orthorhombic Ba2 Ga3 Pt4 Sb1 (C222, no. 21), Ag_Pt center (site 1 of 3), 1-in-12 replacement
functional: PET-OMAD-S (machine-learned potential)
substitution energy: 0.92 eV